Computed values

monoclinic Fe5N (P2/m, monoclinic) by DFT-r2SCAN → volume 11.1 Å³ per atom
orthorhombic Cu3WO5 (Aem2, orthorhombic) by r²SCAN+U → volume 13.3 Å³ per atom